Compound & Space group & Case & Method & Remark & Result \\
\hline
tetragonal Cu$_4$YAs$_2$ & P4$_2$/mnm, #136 & - & DFT (r2SCAN) & - & enthalpy of formation -0.50 eV atom⁻¹ \\
rhombohedral ZrS$_2$ & R-3m, #166 & two-dimensional (2D) nanosheet, 1 layer & vdW-DF3-opt1 & - & computed lowest direct band-gap energy E$_{dir}$ 1.600 eV \\
orthorhombic Cu$_3$PdLa$_2$As$_4$ & C222, #21 & Au dopant on a Cu site (4-fold site), 1 in 9 & OFR2 & doubtful: it includes the strain energy of another functional's geometry & energy of substitution 0.14 eV \\
trigonal VTa$_2$O$_6$ & P-31m, #162 & (11-20) surface plane, 10.3 Å film & hybrid DFT (HSE06) & doubtful: it includes the strain energy of another functional's geometry & surface formation energy 1.38 J/m2 \\
beta-Y2Si2O7 & C2/m & Rh substituting for Y, 1 in 6 & DFT-PBEsol & - & computed largest gap near E$_F$ 1.934 eV; computed ε(lowest unoccupied) − ε(highest occupied) 1.934 eV \\
tetragonal HgCuAgSiS$_4$ & I-4, #82 & (100) surface plane, 5.5 Å film & hybrid DFT (HSE06) & - & E$_{vac}$ − E$_{VBM}$ 6.53 eV \\
MoVTa & - & (100) slab, about 8 Å thick (on the ordered crystal's own axes), with Cr for the outermost V & rMS-RPBEl & - & magnetic moment per atom 0.38 μ_B/atom \\
monoclinic ordered Cs$_{0.5}$Rb$_{0.5}$TlI$_2$ & P2/m, #10 & neutral vacancy on the Tl sublattice (site 2 of 2), 32-atom cell & DFT (LDA) & - & computed largest gap near E$_F$ 2.729 eV; computed ε(lowest unoccupied) − ε(highest occupied) 0.000 eV \\